Simulation summary

PdPtCd₄Zn₂ [Pmm2, #25] / DFT (PBE) / density of states within about 0.4 eV of the Fermi level 0.351 states/eV per atom